Simulation summary

HSE06, as a correction to r2SCAN gives a LiRbO(100) slab in No. 62 an electron affinity by HSE06 of -0.41 eV and an ionisation energy by HSE06 at the most stable face of 2.87 eV.